DFT results

## CdZn2O3 [Cm]
r²SCAN results
shortest distance from Cd to its first shell of neighbours: 2.169 Å
longest distance from Cd to its first shell of neighbours: 2.208 Å

## ordered Mg$_{0.75}$Cd$_{0.25}$O [Cm]
GGA-PBEsol results
shortest distance from Cd to its first shell of neighbours: 2.146 Å
longest distance from Cd to its first shell of neighbours: 2.274 Å

## Cd5Zn5S2Te8 [Cm]
GGA-PBEsol results
shortest distance from Cd to its first shell of neighbours: 2.511 Å
longest distance from Cd to its first shell of neighbours: 2.792 Å

## CdGeH$_{2}$O$_{4}$ [Pm], (001)-plane biaxial strain: -0.5%
GGA-PBEsol results
remark: doubtful
shortest distance from Cd to its first shell of neighbours: 2.210 Å

## Br$_{2}$CdCl$_{2}$Hg [P2$_{1}$/m]
PBE+D3(BJ) results
shortest distance from Cd to its first shell of neighbours: 2.669 Å
longest distance from Cd to its first shell of neighbours: 2.793 Å

## Cd$_{4}$Mg$_{3}$SeTe$_{6}$ [Cm]
GGA-PBEsol results
shortest distance from Cd to its first shell of neighbours: 2.645 Å
longest distance from Cd to its first shell of neighbours: 2.805 Å

## ordered CdS₀.₂₅Se₀.₂₅Te₀.₅ [Pm, monoclinic]
GGA-PBE results
shortest distance from Cd to its first shell of neighbours: 2.577 Å
longest distance from Cd to its first shell of neighbours: 2.865 Å

## CdO$_{8}$Sn$_{2}$Zn$_{3}$ [Pm]
GGA-PBEsol results
shortest distance from Cd to its first shell of neighbours: 2.087 Å
longest distance from Cd to its first shell of neighbours: 2.302 Å